First-principles data

orthorhombic Sr2Ti2Bi2OF2 [No. 69], Se_Bi center, 1 in 8 / r2SCAN / lattice constant a 5.814 Å / lattice constant b 5.813 Å / lattice constant c 21.27 Å / mean distance from the doped site to its 4 nearest neighbours 2.768 Å / change in volume per atom -1.641 %
trigonal Ag-Cu-In compound AgCu8In3 [No. 156] / r2SCAN / lattice constant a 5.004 Å / lattice constant c 7.914 Å
trigonal Sc-Pd-Ni-Sn compound Sc3Pd2NiSn3 [No. 157], Sb_Sn center, 1 in 9 / r2SCAN / lattice constant a 7.351 Å / lattice constant c 3.611 Å / mean distance from the doped site to its 4 nearest neighbours 2.674 Å / change in volume per atom 0.383 %
MgZrSb2 [P-3m1] / r2SCAN / lattice constant a 4.134 Å / lattice constant c 6.925 Å / density 5.819 g/cm³ / mean distance to the nearest neighbour 2.948 Å / shortest distance between two atoms 2.947 Å